First-principles data

We ran r2SCAN molecular dynamics on the recoil ejection of NH3 from the surface of GaN(0001):NH₂(0.75 ML)+NH₃(0.25 ML) on top Ga atoms (2.521 eV of recoil energy imparted along the outward normal to the entire NH₃ moiety, attached via 1 N–Ga bond with its N lying 0.55 Å beneath the topmost atom, 1.05 nm² simulation cell, 0 K, single run) (remark: may be off, as the trajectory didn't conserve energy well) and found that its sphere-integrated magnetic moment on the NH₃ fragment after 10.3 fs is 0.00 μ_B, its sphere-integrated magnetic moment on the NH₃ fragment after 23.8 fs is 0.00 μ_B, its sphere-integrated magnetic moment on the NH₃ fragment after 40.3 fs is 0.00 μ_B, its sphere-integrated magnetic moment on the NH₃ fragment after 59.8 fs is 0.00 μ_B, its sphere-integrated magnetic moment on the NH₃ fragment after 82.3 fs is 0.00 μ_B and its sphere-integrated magnetic moment on the NH₃ fragment after 107.8 fs is 0.00 μ_B.